Computed values

CuGaSnTe₄ (#82) was studied in PBEsol, where its stiffness matrix element C44 equals 21.67 GPa, its isotropic Poisson ratio (VRH) equals 0.253, its polycrystalline longitudinal elastic wave velocity vl equals 3.040 km/s, its polycrystalline shear wave velocity equals 1.749 km/s and its θD from elastic constants equals 186.0 K. Within PET-OMat-S (machine-learned potential), RbY₂TlS₄ (#187) is found to have a stiffness matrix element C44 of 20.60 GPa, an isotropic Poisson ratio (VRH) of 0.263, a polycrystalline longitudinal elastic wave velocity vl of 4.065 km/s, a polycrystalline shear wave velocity of 2.305 km/s and a θD from elastic constants of 254.2 K.